Calculated properties

Calculations on FeNi3S4 (space group P-43m) with r2SCAN meta-GGA (remark: doubtful; without LO-TO splitting) yield a highest phonon wavenumber at q = 0 (without LO–TO splitting) of 388 cm-1.
With DFT (PBEsol), we obtain for Ga$_{5}$AlAs$_{4}$Sb$_{2}$ (space group #156) an incompressibility of 61 GPa.
Calculations on Ga2SiS (space group I-42d) (+2% uniaxial strain along [100], other dimensions held) with HSE06 hybrid DFT yield a calculated lowest direct bandgap of 2.022 eV, a strain energy E$_{s}$ of 2.755 meV/atom and a uniaxial stress σ (positive in tension) of 2.015 GPa.
With PBEsol on HSE06 bands + spin-orbit coupling, we obtain for IGZO (space group #160) (at 4 gigapascals) an electron mobility (directional average, 300 K) of 325.9 cm²/Vs, a mobility of electrons within the basal plane at room temperature of 345.4 cm²/Vs and a c-axis electron mobility at room temperature of 286.8 cm²/Vs. In the lab, InGaZnO4 (amorphous) shows an electron mobility of 2.5 cm²/(V s) (Hall mobility, low-quality film (low laser fluence), as deposited, 3-5e19 carriers per cm3), an electron mobility of 10 cm²/(V s) (Hall mobility, low-quality film (low laser fluence), annealed at 400 C) and an electron mobility of 19 cm²/(V s) (Hall mobility, high-quality film, annealed at 400 C).
With r2SCAN meta-GGA, we obtain for RbInPH (space group P63mc) a CBM effective mass of 0.14 m_0.
With r2SCAN0+SOC, we obtain for ordered Cs$_{0.5}$Rb$_{0.5}$HBr$_{2}$ (space group #97) a calculated lowest direct bandgap of 6.483 eV.
With DFT (PBEsol), we obtain for LaYTa$_{2}$O$_{8}$ (space group #3) (ε$_{biax}$ = -1.2% in the (001) plane) a strain energy E$_{s}$ of 2.923 meV/atom and an average in-plane stress (tensile positive) of -3.100 GPa.
With HSE06+D3(BJ), we obtain for RaAlInBr$_{6}$ (space group #146) a calculated energy gap of 4.14 eV.